Computed values

[RPBE on r2SCAN geometries] hexagonal Pd2Si (dipalladium silicide) [P-62m], dissolved Ru, element-rich limits at μi = μi(pure element) or where a vacancy formation energy reaches zero, other compounds neglected (remark: the same calculation in r2SCAN missed its lab check): equilibrium activation energy of diffusion by Pd vacancies, from its most stable site (Pd-rich) = 2.69 eV, equilibrium activation energy of diffusion by Pd vacancies, from its most stable site (Si-rich) = 1.70 eV